First-principles data

| compound | system | functional | remark | result |
|---|---|---|---|---|
| amorphous InGaZnO4 (cooled at 3 K/ps) | In atom (bonded to 6 O; 3.63 Å from the defect) at an O vacancy holding two H (charge 0; as two H on metals; the missing O was bonded to 1 In, 1 Ga and 2 Zn; nearest metals Ga at 1.9 Å, Zn at 2.2 Å, In at 2.4 Å, Zn at 2.5 Å and Ga at 3.5 Å) | r2SCAN | such values missed their lab check, which had only other elements; a learned potential made the glass | indium-115 quadrupolar coupling C_Q -152 MHz; electric field gradient asymmetry parameter 0.74 |
| amorphous InGaZnO_x (In/Ga/Zn molar ratio 4/2/3) | In atom (bonded to 4 O; 3.08 Å from the defect) at an O vacancy holding two H (charge +2; as one H on metal and a hydroxyl; the missing O was bonded to 1 In, 1 Ga and 2 Zn; nearest metals Ga at 1.8 Å, Zn at 2.1 Å, In at 2.5 Å, Zn at 2.9 Å and Zn at 3.5 Å) | r2SCAN | such values missed their lab check, which had only other elements; a learned potential made the glass | indium-115 quadrupolar coupling C_Q 357 MHz; electric field gradient asymmetry parameter 0.47 |
| amorphous indium-zinc oxide (1:1 In:Zn) | In atom (bonded to 5 O; 3.06 Å from the defect) at an O vacancy holding one H (charge -1; as H on metal; the missing O was bonded to 2 In and 1 Zn; nearest metals In at 1.9 Å, Zn at 2.1 Å, In at 2.2 Å, In at 3.2 Å and Zn at 3.6 Å) | HSE06 on r2SCAN geometries | such values missed their lab check, which had only other elements; a learned potential made the glass; the structure isn't a minimum in HSE06; it may ionize in a larger cell; metals trap two of the electrons, and in HSE06 such forms are almost never as stable as charge +1 | indium-115 quadrupolar coupling C_Q -242 MHz |
| amorphous InGaZnO_x (In/Ga/Zn molar ratio 10/1/1) | In atom (bonded to 7 O; to 6 O without the defect; 3.81 Å from the defect) at an O vacancy (charge 0; the missing O was bonded to 3 In; nearest metals In at 1.9 Å, In at 2.0 Å, In at 2.3 Å, In at 3.5 Å and In at 3.8 Å) | LAK on r2SCAN geometries | such values missed their lab check, which had only other elements; a learned potential made the glass; it may ionize in a larger cell; the sign means little, as η is near 1 | indium-115 quadrupolar coupling C_Q 144 MHz |
| In<sub>2</sub>O<sub>3</sub> in the amorphous state | In atom (bonded to 6 O at 2.09 to 2.36 Å), undefected host, quenched structure no. 1 | HSE06 on r2SCAN geometries | such values missed their lab check, which had only other elements; a learned potential made the glass; the sign means little, as η is near 1 | indium-115 quadrupolar coupling C_Q -166 MHz |
| amorphous InGaZnO_x (In/Ga/Zn molar ratio 4/1/1) | In atom (bonded to 5 O and 1 H; to 5 O without the defect; 2.04 Å from the defect) at interstitial H (charge -1; as H on metal; nearest metals In at 1.9 Å, Zn at 2.0 Å, In at 2.0 Å, Ga at 3.2 Å and In at 3.5 Å) | r2SCAN | such values missed their lab check, which had only other elements; a learned potential made the glass; usually not the lowest form at this charge | indium-115 quadrupolar coupling C_Q 120 MHz; electric field gradient asymmetry parameter 0.38 |
| amorphous In-Ga oxide (In:Ga = 1:2) | In atom (bonded to 5 O; 3.86 Å from the defect) at an O vacancy (charge 0; the missing O was bonded to 4 In; nearest metals In at 1.9 Å, In at 2.1 Å, In at 2.2 Å, Ga at 3.3 Å and In at 3.6 Å) | r2SCAN | such values missed their lab check, which had only other elements; a learned potential made the glass | indium-115 quadrupolar coupling C_Q -161 MHz; electric field gradient asymmetry parameter 0.75 |
| amorphous InGaZnO_x (In/Ga/Zn molar ratio 5/1/6) | In atom (with a share of the trapped electrons; neighbours O at 2.16, 2.19 and 2.21 Å; nearest metal Zn at 2.64 Å; 3.49 Å from the defect) at interstitial H (charge -1; as a hydroxyl; nearest metals Zn at 2.4 Å, Zn at 2.5 Å, Zn at 2.5 Å, Ga at 2.7 Å and In at 2.8 Å) | LAK on r2SCAN geometries | such values missed their lab check, which had only other elements; a learned potential made the glass; it may ionize in a larger cell; metals trap two of the electrons, and in HSE06 such forms are almost never as stable as charge +1; includes a lasting rearrangement of the glass | indium-115 quadrupolar coupling C_Q -240 MHz; electric field gradient asymmetry parameter 0.50 |